a collision-limit estimate on ωB97M-V//PBE0-D3(BJ) predicts that the gas-phase reaction InCl2(NHtBu) → InCl2 + NHtBu (remark: not checked against measurements) has an upper bound on log10(k∞/s⁻¹) at 200 °C of -10.0, an upper bound on log10(k∞/s⁻¹) at 300 °C of -4.8 and an upper bound on log10(k∞/s⁻¹) at 400 °C of -1.1.

r2SCAN + Boltzmann transport with a constant mean free path gives IrTaSi (#62) (r2SCAN-relaxed structure, b < a < c) (remark: this method missed its lab check; the bands' parts of the mean Hall coefficient nearly cancel, so unequal scattering could change even its sign) an effective carrier density derived from the magnitude of the averaged Hall coefficient at 295 K of 2.21 ×10²² cm⁻³ and a Hall mobility μH at 295 K per nanometer of mean free path of 0.603 cm2/V·s.